Formula & Space group & System & Theory & Remark & Result \\
\hline
zirconium(I) chloride & No. 166 & - & r²SCAN+rVV10//rev-vdW-DF2 & not checked against measurements; its phonons are doubtful & enthalpy of formation at 298 K from solid Zr and Cl2 gas at 1 bar (harmonic approximation) -1.584 eV per atom \\
Si(100)-(2×1), with one Cl on each dimer atom & - & one impact of a neutral 15 eV Ar atom, incident along the normal, aimed at a point 0.1 Å from the highest Si atom, on a line that passes 0.75 Å from Cl 1.9 Å above the top and 0.10 Å from Si at the top, slab at 0 K, at the moment of the greatest force on the projectile & r²SCAN molecular dynamics & one trajectory, not a mean & projectile force F_proj 19.0 eV/Å; nearest-neighbour projectile–Cl separation d_NN 1.86 Å; signed depth of the projectile from the uppermost host atom (positive downward) -3.35 Å; projectile KE 5.33 eV \\
amorphous multicomponent oxide with In, Ga and Zn cations in a mole ratio of 2:1:2 & - & O atom (neighbours Zn at 2.03 Å (which has 4 O), In at 2.09 Å (5 O), In at 2.12 Å (5 O), In at 2.34 Å (6 O); 2.43 Å from the defect) at an O vacancy (charge +2; the missing O was bonded to 2 In and 2 Zn; nearest metals In at 2.4 Å, Zn at 2.7 Å, In at 2.8 Å, Zn at 3.2 Å and In at 3.6 Å) & r²SCAN with half a core hole & such values missed their lab check; a learned potential made the glass; includes a lasting rearrangement of the glass & oxygen K-edge absorption threshold shift ΔE relative to the same atom in the absence of the defect -0.36 eV; O K-edge NEXAFS centroid shift referenced to the same atom without the defect -0.10 eV \\
Se(NCO) + NCO dissociation channel of the isolated Se(NCO)2 molecule & - & - & PBE0-D3(BJ)//ωB97X-D3(BJ) & not checked against measurements & bond dissociation energy at 0 K 2.48 eV \\
wurtzite zinc monoxide & No. 186 & point defect Si_Zn, defects of charge +2 at 1 × 10²⁰ cm⁻³, no scattering by free electrons or holes & HSE06 (partly with r²SCAN force constants) + T-matrix and Boltzmann transport & the same calculation in r2SCAN missed its lab check on dopants that give free carriers; the defect's scattering is probably a little low & mean phonon relaxation rate due to defect scattering at 1.5 THz 1.4 ns⁻¹; mean phonon relaxation rate due to defect scattering at 2 THz 5.0 ns⁻¹; mean phonon relaxation rate due to defect scattering at 3 THz 73 ns⁻¹; mean phonon relaxation rate due to defect scattering at 4 THz 93 ns⁻¹ \\
zincblende Ge0.5Si0.5 & - & point defect Ni_i, under the most favourable growth conditions for the dopant, Δμ_Ni = -1.05 eV relative to the elemental phase & r²SCAN with HSE06 band edges & a lower state may be missing; the defect may not keep this charge in a larger cell; not checked against measurements & ΔE_f(q = +2) with the Fermi energy at the VBM 2.47 eV; ΔE_f(q = +1) with the Fermi energy at the VBM 2.25 eV; ΔE_f(q = -1) with the Fermi energy at the VBM 3.62 eV \\
Sc in place of Al paired with O in place of N at the 180° domain wall on (10-10) in wurtzite AlN & - & the zigzag inversion boundary IDB*, charge +1, defect at (0.333, 0.667, 0) and (0.333, 0.667, -0.5) of the non-polar parent's cell, one defect per 93 Å² of wall, wall moving held flat & PBEsol on r²SCAN+rVV10 geometries & not checked against measurements & energy barrier for moving the defect-free domain wall over the same wall area 2.868 eV \\
amorphous InGaZnO4 & - & O atom (bonded to 2 In, 1 Ga and 1 Zn; 2.73 Å from the defect) at an O vacancy holding one H (charge -1; as H on metal; the missing O was bonded to 1 In and 2 Zn; nearest metals Zn at 1.9 Å, In at 2.2 Å, Zn at 2.4 Å, Ga at 3.0 Å and Zn at 3.5 Å) & DFT-r2SCAN & such values missed their lab check; a learned potential made the glass; metals trap two of the electrons, and in HSE06 such forms are almost never as stable as charge +1 & nuclear quadrupole coupling constant C_Q of ¹⁷O 2.38 MHz; η (EFG) 0.77 \\